Simulation summary

amorphous mixed oxide of indium, gallium and zinc in the atomic proportions 10:1:1, Zn atom (bonded to 5 O; to 4 O without the defect; 3.98 Å from the defect) at interstitial H (charge -1; as H on metal; nearest metals In at 1.9 Å, In at 2.1 Å, Ga at 2.3 Å, Ga at 2.6 Å and In at 2.8 Å) by r2SCAN (remark: such values missed their lab check; a learned potential made the glass; usually not the lowest form at this charge) -> ⁶⁷Zn NMR quadrupolar coupling parameter C_Q 23.2 MHz, EFG tensor asymmetry 0.58